Simulation summary

- SrSn2Br6·5H2O (C2/c, No. 15): r²SCAN+rVV10 Bader volume averaged over Sr sites 17.1 Å³, Bader volume averaged over Sn sites 24.8 Å³, Bader volume averaged over O sites 17.3 Å³, Bader volume averaged over H sites 2.4 Å³, Bader volume averaged over Br sites 36.2 Å³
- Sc5Pt4Cu (P4/mmm, No. 123): DFT (r2SCAN) Bader volume averaged over Sc sites 10.4 Å³, Bader volume averaged over Pt sites 25.5 Å³, Bader volume averaged over Cu sites 21.7 Å³
- InAlF4 (C2/c): DFT (r2SCAN) Bader volume averaged over In sites 24.7 Å³, Bader volume averaged over Al sites 3.0 Å³, Bader volume averaged over F sites 13.2 Å³
- Ba2AgOsO6 (I4/m): DFT (r2SCAN) Bader volume averaged over Ag sites 16.2 Å³, Bader volume averaged over Ba sites 22.8 Å³, Bader volume averaged over Os sites 9.3 Å³, Bader volume averaged over O sites 12.9 Å³
- BaYGa2 (P4/mmm, No. 123): DFT (r2SCAN) Bader volume averaged over Ba sites 29.2 Å³, Bader volume averaged over Y sites 17.7 Å³, Bader volume averaged over Ga sites 32.1 Å³
- Ba5Ge3 (P4/ncc, No. 130): DFT (r2SCAN) Bader volume averaged over Ba sites 33.8 Å³, Bader volume averaged over Ge sites 45.5 Å³
- ZrNiCuGa (F-43m): DFT (r2SCAN) Bader volume averaged over Zr sites 13.2 Å³, Bader volume averaged over Ni sites 14.9 Å³, Bader volume averaged over Cu sites 13.9 Å³, Bader volume averaged over Ga sites 15.2 Å³
- SnF4 (I4/mmm, No. 139): r²SCAN+rVV10 Bader volume averaged over Sn sites 9.3 Å³, Bader volume averaged over F sites 13.5 Å³
- C6H8AuN3 (C2/m): r²SCAN+rVV10 Bader volume averaged over Au sites 26.1 Å³, Bader volume averaged over C sites 9.7 Å³, Bader volume averaged over N sites 15.2 Å³, Bader volume averaged over H sites 6.3 Å³
- Y3NbN4 (Cmmm, No. 65): DFT (r2SCAN) Bader volume averaged over Y sites 12.6 Å³, Bader volume averaged over Nb sites 12.1 Å³, Bader volume averaged over N sites 14.1 Å³
- Sc2RhAg (P4/mmm, No. 123): DFT (r2SCAN) Bader volume averaged over Sc sites 11.1 Å³, Bader volume averaged over Rh sites 25.1 Å³, Bader volume averaged over Ag sites 25.6 Å³
- YSc2MgPt2 (P-3m1, No. 164): DFT (r2SCAN) Bader volume averaged over Y sites 16.6 Å³, Bader volume averaged over Sc sites 11.7 Å³, Bader volume averaged over Mg sites 7.0 Å³, Bader volume averaged over Pt sites 37.8 Å³